Q: What does DFT-HSE06 give for BaS (R3m)?
A: The calculated minimum direct band gap is 3.495 eV.
When BaS (phase not stated) is measured, the smallest direct gap is 3.94 eV (2 K, at X).